formula	symmetry	system	functional	remark	result
Mn₃GaC	R-3m	Hg atom occupying a Ga lattice site (HgGa), 1 out of 7	DFT (r2SCAN)	-	density of states within about 0.4 eV of the Fermi level 0.458 states/eV per atom; spin polarisation near the Fermi level -30.23 %; net spin moment of the cell 68.63 μB; largest spin moment on one atom 3.183 μB
BaCaMnCoO₅	I4/mmm	-	DFT (r2SCAN)	-	density of states within about 0.4 eV of the Fermi level 0.289 states/eV per atom; spin polarisation near the Fermi level -75.13 %; largest spin moment on one atom 3.334 μB; energy of mixing from BaCaMn2O5 and BaCaCo2O5 in the P4/mmm structure -17.34 meV/atom
Ag₄TeSe₃S₂	Cm	-	SG4	-	density of states within about 0.4 eV of the Fermi level 0.382 states/eV per atom; energy of mixing from Ag2Te2S and Ag2Se2S in the C2/m structure -6.271 meV/atom
PdAl₂	Fm-3m	-	TM	-	density of states within about 0.4 eV of the Fermi level 0.402 states/eV per atom
TiPd₂Zn	I4/mmm	-	hybrid DFT (HSE06)	doubtful: the average over energy may be far from the value at the Fermi level itself, and can even change the other way	density of states within about 0.4 eV of the Fermi level 0.395 states/eV per atom
SrPdAuGa₂	Cmme	neutral Pd antisite on the Ga site (PdGa) (4-fold site), 30 atoms/cell	hybrid DFT (HSE06)	-	density of states within about 0.4 eV of the Fermi level 0.403 states/eV per atom
Sc₃Hf₄Zr₄	P-1	neutral Hf vacancy defect (VHf) (next to 2 Hf, 5 Sc and 5 Zr), 44 atoms/cell	DFT (r2SCAN)	-	density of states within about 0.4 eV of the Fermi level 1.316 states/eV per atom
manganese aluminum (MnAl)	Pm-3m	Re atom occupying an Al lattice site (ReAl), 1 out of 16	r2SCAN+rVV10	-	density of states within about 0.4 eV of the Fermi level 0.490 states/eV per atom; spin polarisation near the Fermi level -37.35 %; largest spin moment on one atom 3.471 μB
TaWGe	P31m	-	optPBE-vdW	-	density of states within about 0.4 eV of the Fermi level 0.422 states/eV per atom
Li₁₄MnCuO₉	P3	neutral Li vacancy defect (VLi) (site 4 of 6), 25 atoms/cell	hybrid DFT (HSE06)	-	density of states within about 0.4 eV of the Fermi level 0.033 states/eV per atom; spin polarisation near the Fermi level 48.72 %; net spin moment of the cell 3 μB; largest spin moment on one atom 2.479 μB
CaRuBi2O8	P2/m	-	DFT (LDA)	-	density of states within about 0.4 eV of the Fermi level 0.442 states/eV per atom
TiSnSe4	C2/m	-	r2SCAN+D3(BJ)	-	density of states within about 0.4 eV of the Fermi level 0.334 states/eV per atom
MgIn₂Bi	P4/mmm	-	hybrid DFT (HSE06)	doubtful	density of states within about 0.4 eV of the Fermi level 0.385 states/eV per atom
Ba₂RuZnN	P4/mmm	C atom occupying a N lattice site (CN), 1 out of 6	DFT (r2SCAN)	-	density of states within about 0.4 eV of the Fermi level 0.528 states/eV per atom
Co3Si	P63/mmc	Li substituting for Co, 1 in 18	DFT-PBEsol	-	density of states within about 0.4 eV of the Fermi level 1.325 states/eV per atom
Zr₃IrGa₅	P31m	Al atom occupying a Ga lattice site (AlGa) (12-fold site), 1 out of 15	hybrid DFT (HSE06)	-	density of states within about 0.4 eV of the Fermi level 0.326 states/eV per atom
SrPdZnGe2	I-4m2	neutral Sr interstitial, 25-atom cell	DFT-PBEsol	-	density of states within about 0.4 eV of the Fermi level 0.300 states/eV per atom
V₆CrGe	Pm-3	neutral vanadium vacancy defect (Va_{V}), 32 atoms/cell	hybrid DFT (HSE06)	-	density of states within about 0.4 eV of the Fermi level 0.667 states/eV per atom
HfTiMoSi₆	P2	W atom occupying a Hf lattice site (WHf), 1 out of 4	rev-vdW-DF2	-	density of states within about 0.4 eV of the Fermi level 0.296 states/eV per atom
TiMo2	I4/mmm	-	DFT (r2SCAN)	-	density of states within about 0.4 eV of the Fermi level 0.859 states/eV per atom
Mg₄Pd₂GaAl	P-6m2	-	hybrid DFT (HSE06)	doubtful	density of states within about 0.4 eV of the Fermi level 0.236 states/eV per atom
Zr₆VTe₂	P-62m	-	rev-vdW-DF2	-	density of states within about 0.4 eV of the Fermi level 0.914 states/eV per atom
Ca₃RhGa₃Ge₂	P-62m	-	TASK	-	density of states within about 0.4 eV of the Fermi level 0.415 states/eV per atom
titanium diselenide (TiSe₂)	C2/m	-	r2SCAN+D3(BJ)-ATM	-	density of states within about 0.4 eV of the Fermi level 0.280 states/eV per atom